According to DFT (PBEsol), SiGeO4 (space group C2221) has an alloy formation enthalpy from the P41212 parent compounds SiO2 and GeO2 of 14.33 meV per atom.
According to PET-OMat-S (machine-learned potential), ordered Si0.25Ge0.75O2 (space group C2, No. 5) has an alloy formation enthalpy from the P41212 parent compounds SiO2 and GeO2 of 7.710 meV per atom.
According to HSE06+D3(BJ), ordered Si0.75Ge0.25O2 (space group C2, No. 5) (remark: doubtful: it includes the strain energy of another functional's geometry) has an alloy formation enthalpy from the P41212 parent compounds SiO2 and GeO2 of 3.958 meV per atom.